Na2LiI3 (Immm, no. 71) was studied in HSE06, where its theoretical E_g^dir equals 4.88 eV, its theoretical fundamental gap including spin–orbit effects equals 4.51 eV and its theoretical minimum direct band gap with spin-orbit coupling equals 4.51 eV.